Calculated properties

optB88-vdW//r²SCAN+rVV10 gives the reaction O-H* + Hf(OiPr)4 → O-Hf(OiPr)3* + iPrOH (Hf(OiPr)4 = tetraisopropoxohafnium) at a full inhibitor layer of (dimethylamino)trimethylsilane (bound by SiMe3(NMe2) + H* → SiC3H9* + C2H7N; 2.8 per nm²) on amorphous SiO2 surface bearing 4.1 OH groups per nm² (1.45 nm² supercell) (remark: not checked against measurements; one patch of a glass that a learned potential made; the slab has a lower form) a ΔETS (vs. separated reactants) of 0.15 eV, an activation energy Ea referenced to the adsorbed state of 1.33 eV, an increase in TS energy caused by the inhibitor, relative to the uninhibited surface, each at its best site of 1.75 eV, an E(adsorbed products) − E(separated reactants) of 0.02 eV and a ΔE, separated reactants → separated products of 0.18 eV. optB88-vdW//r²SCAN+rVV10 predicts that the reaction Ru(tmm)(CO)3 → Ru(tmm)(CO)2* + CO (Ru(tmm)(CO)3 = tricarbonyl(trimethylenemethane)ruthenium) at a full inhibitor layer of butylphosphonic acid (bound by BuPO3H2 + H* → PC4H10O3* + H2; 5.1 per nm²), less one molecule per cell, on Si(100)-(2×1), with one H on each dimer atom (1.18 nm² cell) (remark: not checked against measurements; from a constrained structure, not a true saddle) has a ΔETS (vs. separated reactants) of 5.43 eV, an activation energy Ea referenced to the adsorbed state of 6.22 eV and an increase in TS energy caused by the inhibitor, relative to the uninhibited surface, each at its best site of 4.36 eV. r²SCAN+rVV10 gives the reaction Si-O + HF → Si-F + H-O of one molecule with one Si-O bond in F-doped silicon oxide (SiOF) with 7 at.% F (amorphous Si36F8O68 model) (one typical bond, r = 1.63 Å, θ(Si–O–Si) = 130°, nearest neighbors of attacked Si: 4 O, of leaving O: 2 Si) (remark: barely checked against measurements; the glass is a bond-switching model; probably about 0.2 eV too low, to judge by coupled cluster on molecules) a transition-state energy relative to the gas-phase molecule and pristine glass of 0.95 eV and an activation energy Ea from the lowest-energy pre-reaction state at the bond of 0.95 eV. HSE06-D3(BJ)//r²SCAN+rVV10 predicts that the reaction N-H* + Ru(tmm)(CO)3 → N-Ru(CO)3(tmm·H)* (Ru(tmm)(CO)3 = tricarbonyl(trimethylenemethane)ruthenium) at a full inhibitor layer of butyltrihydroxysilane (bound by Si(nBu)(OH)3 + NH2* → SiC4H11O3* + NH3; 3.4 per nm²) on amorphous Si3N4 with 4.3 NH2 and 4.3 NH per nm² (1.16 nm² cell) (remark: not checked against measurements; from a constrained structure, not a true saddle; its edge-sharing tetrahedra may be unusually reactive; one patch of a glass that a learned potential made; the slab has a lower form) has a ΔETS (vs. separated reactants) of 4.16 eV, an activation energy Ea referenced to the adsorbed state of 4.69 eV and an increase in TS energy caused by the inhibitor, relative to the uninhibited surface, each at its best site of 3.81 eV. rev-vdW-DF2//r²SCAN+rVV10 gives the reaction Mo(CO)6 → Mo(CO)5* + CO* at a full inhibitor layer of bis(dimethylamino)dimethylsilane (bound by SiMe2(NMe2)2 → SiC6H17N2* + ½ H2; 2.0 per nm²) on bare Mo(110) (1.54 nm² cell) (remark: not checked against measurements; from a constrained structure, not a true saddle; the inhibitors move aside, over an unknown barrier; the top may be a constrained point on the way into the layer) a ΔETS (vs. separated reactants) of 0.55 eV and an increase in TS energy caused by the inhibitor, relative to the uninhibited surface, each at its best site of 5.17 eV. r²SCAN+rVV10 gives the reaction Mo(MeCp)(CO)2(NO) → Mo(MeCp)(CO)(NO)* + CO* (Mo(MeCp)(CO)2(NO) = dicarbonyl(methylcyclopentadienyl)(nitrosyl)molybdenum) on bare W(110) (1.13 nm² cell) (remark: this method missed its lab check on barriers) a ΔETS (vs. separated reactants) of -6.61 eV. optB88-vdW//r²SCAN+rVV10 predicts that the reaction RuO4 → RuO3* + O* at a full inhibitor layer of butylphosphonic acid (bound by BuPO3H2 → PC4H10O3* + ½ H2; 5.7 per nm²) on bare Ru(0001) (1.57 nm² cell) (remark: not checked against measurements; from a constrained structure, not a true saddle; includes a rearrangement of the surface; the inhibitors move aside, over an unknown barrier; the reference layer relaxed to a lower form; the top may be a constrained point on the way into the layer) has a ΔETS (vs. separated reactants) of 1.65 eV and an increase in TS energy caused by the inhibitor, relative to the uninhibited surface, each at its best site of 6.21 eV. r²SCAN+rVV10 gives the reaction O-H* + Mo(C6H6)2 → O-Mo(C6H6)(C6H6·H)* on OH-covered Cu2O(100) (5.6 bridging OH per nm²), a model for native Cu oxide (1.43 nm² supercell) (remark: this method missed its lab check on barriers; a lower path may exist; a structure isn't fully relaxed) a ΔETS (vs. separated reactants) of 0.48 eV. rev-vdW-DF2//r²SCAN+rVV10 predicts that the reaction Mo(PhEt)2 → C16H19Mo* + H* (by C-H scission, on the surface's metal atoms; Mo(PhEt)2 = bis(ethylbenzene)molybdenum) at a full inhibitor layer of aniline (bound by aniline → C6H6N* + ½ H2; 4.5 per nm²), less one molecule per cell, on bare TiN(100) slab (1.78 nm² supercell) (remark: not checked against measurements; a structure isn't fully relaxed; other bonds change too) has a ΔETS (vs. separated reactants) of 1.02 eV, an increase in TS energy caused by the inhibitor, relative to the uninhibited surface, each at its best site of 0.83 eV and an E(adsorbed products) − E(separated reactants) of 0.91 eV. rev-vdW-DF2//r²SCAN+rVV10 gives the reaction O-H* + MoO2Cl2 → O-MoO2Cl* + HCl at a full inhibitor layer of bis(dimethylamino)dimethylsilane (bound by SiMe2(NMe2)2 + H* → SiC4H12N* + C2H7N; 3.1 per nm²) on amorphous Ta2O5 surface bearing 4.7 OH groups per nm² (1.27 nm² supercell) (remark: not checked against measurements; an unconfirmed saddle; one patch of a glass that a learned potential made; the slab has a lower form) a ΔETS (vs. separated reactants) of 0.80 eV, an activation energy Ea referenced to the adsorbed state of 1.52 eV and an increase in TS energy caused by the inhibitor, relative to the uninhibited surface, each at its best site of 1.94 eV. rev-vdW-DF2//r²SCAN+rVV10 predicts that the reaction [C6H5N]H* + Hf(NMe2)4 → [C6H5N]Hf(NMe2)3* + HNMe2 (Hf(NMe2)4 = tetrakis(dimethylamido)hafnium) at a full inhibitor layer of aniline (bound by aniline → C6H6N* + H*; 4.5 per nm²), less one molecule per cell, on bare TiSi2 (C54) (001) (1.57 nm² supercell) (remark: not checked against measurements; other bonds change too; the slab has a lower form) has a ΔETS (vs. separated reactants) of 0.85 eV, an E(adsorbed products) − E(separated reactants) of 0.86 eV and a ΔE, separated reactants → separated products of 1.03 eV. r²SCAN+rVV10 gives the reaction Hf(NMe2)4 → Hf(NMe2)3* + NMe2* (Hf(NMe2)4 = tetrakis(dimethylamido)hafnium) at a full inhibitor layer of diethyl sulfide (bound by Et2S → C4H9S* + ½ H2; 2.7 per nm²) on bare Cu(111) (1.48 nm² cell) (remark: not checked against measurements; from a constrained structure, not a true saddle; the inhibitors move aside, over an unknown barrier) a ΔETS (vs. separated reactants) of 0.43 eV and an activation energy Ea referenced to the adsorbed state of 1.19 eV. rev-vdW-DF2 on r²SCAN+rVV10 geometries predicts that the reaction Si-C + H2O → Si-OH + H-C of one molecule with one Si-C bond in a-SiCN:H (39 at.% H, Si36N22C28H54) (for one 1.85 Å bond taken as typical, with C (coordinated to 1 H and 3 Si, at 106°, 110° and 116° to the bond) displaced from the attacked Si (coordinated to 1 H, 1 N and 2 C)) (remark: barely checked against measurements; the glass is a bond-switching model; probably about 0.2 eV too low, to judge by coupled cluster on molecules) has a transition-state energy relative to the gas-phase molecule and pristine glass of 2.38 eV and an activation energy Ea from the lowest-energy pre-reaction state at the bond of 2.97 eV. r²SCAN on r²SCAN+rVV10 geometries predicts that the reaction Al-O + CH3OH → Al-OCH3 + H-O of one molecule with one Al-O bond in glassy Al2O3 (attack on the Al of an AlO5 unit at one 2.08 Å bond chosen for a low saddle point, leaving O shared by 3 Al at 88° and 125° to that bond) (remark: barely checked against measurements; a learned potential made the glass; other bonds change too; probably about 0.2 eV too low, to judge by coupled cluster on molecules; the search is unsure in glasses with a metal; the attacked bond doesn't fully break; a higher saddle may lie on the way) has a transition-state energy relative to the gas-phase molecule and pristine glass of 1.59 eV. ωB97M-V//r²SCAN+rVV10 gives the reaction O-H* + MoCp2H2 → O-MoH2(C5H5)* + CpH (MoCp2H2 = bis(cyclopentadienyl)dihydridomolybdenum) on hydroxylated ZrO2(-111) in the monoclinic phase, with 4.5 bridging OH/nm² (1.33 nm² supercell) (remark: r2SCAN+rVV10 missed its lab check on barriers; its electronic state is in doubt) a ΔETS (vs. separated reactants) of 0.95 eV. r²SCAN+rVV10 gives the reaction O-H* + HfCp(NMe2)3 → O-Hf(C5H5)(NMe2)2* + HNMe2 (HfCp(NMe2)3 = (cyclopentadienyl)tris(dimethylamido)hafnium) on amorphous HfO2 surface bearing 6.7 OH groups per nm² (1.19 nm² supercell) (remark: this method missed its lab check on barriers; a lower path may exist; one patch of a glass that a learned potential made) a ΔETS (vs. separated reactants) of -1.73 eV. r²SCAN+rVV10 predicts that the reaction O-[C4H12NSi]* + HfCl4 → O-HfCl3* + [C4H12NSi]Cl* at a full inhibitor layer of bis(dimethylamino)dimethylsilane (bound by SiMe2(NMe2)2 + H* → SiC4H12N* + C2H7N; 2.0 per nm²) on amorphous TiO2 surface bearing 4.1 OH groups per nm² (1.46 nm² supercell) (remark: not checked against measurements; one patch of a glass that a learned potential made) has a ΔETS (vs. separated reactants) of -0.26 eV, an activation energy Ea referenced to the adsorbed state of 1.03 eV and an E(adsorbed products) − E(separated reactants) of -0.82 eV. PBE0-D3(BJ) on r²SCAN+rVV10 geometries gives the reaction Si-Si + H2O → Si-OH + H-Si of one molecule with one Si-Si bond in SiOₓ glass (x = 1.75, simulated as Si40O70) (minimum over the sampled bonds of this type) (remark: barely checked against measurements; the glass is a bond-switching model; probably about 0.2 eV too low, to judge by coupled cluster on molecules) a transition-state energy relative to the gas-phase molecule and pristine glass of 1.74 eV. optB88-vdW//r²SCAN+rVV10 gives the reaction [C2H5O]* + Hf(NMe2)4 → NMe2* + [C2H5O]Hf(NMe2)3 (Hf(NMe2)4 = tetrakis(dimethylamido)hafnium) at a full inhibitor layer of ethanol (bound by EtOH → C2H5O* + ½ H2; 5.4 per nm²), less one molecule per cell, on bare cobalt(0001) (1.47 nm² supercell) (remark: not checked against measurements; an unconfirmed saddle; the reference layer relaxed to a lower form) a ΔETS (vs. separated reactants) of 0.80 eV and an activation energy Ea referenced to the adsorbed state of 1.63 eV.